1. reaction TiCpCl* → TiCl* + (Cp)* on Si-terminated C54-TiSi2(111): optB88-vdW//rev-vdW-DF2 (remark: the same calculation in rev-vdW-DF2 missed its lab check; the saddle is mainly another motion than the bond's breaking) activation energy (E$_a$) relative to the adsorbed reactant state 1.26 eV
2. the reaction Hacac* → acac* + H* on Al-terminated RuAl(100), Hacac: acetylacetone (enol), acac: acetylacetonate: RPBE//rev-vdW-DF2 activation energy (E$_a$) relative to the adsorbed reactant state 1.17 eV, transition-state energy relative to the gas-phase reactant -0.17 eV